DFT results

[r²SCAN] rhombohedral Ba3NiO4 [R-3c, #167], Co_Ni, substituted fraction x = 1/4: net spin magnetic moment per cell = 9 μB, highest spin moment of any atom = 2.355 μB